According to DFT-r2SCAN, a Zn atom (bonded to 4 O; 3.01 Å from the defect) at interstitial H (charge -1; as H on metal; nearest metals In at 1.7 Å, Ga at 2.7 Å, Zn at 3.0 Å, Zn at 3.3 Å and Ga at 3.5 Å) in amorphous InGaZnO4 of low density (5.24 g/cm³) (remark: such values missed their lab check; a learned potential made the glass; usually not the lowest form at this charge) has a C_Q(⁶⁷Zn) of -22.6 MHz and a quadrupolar asymmetry of 0.10.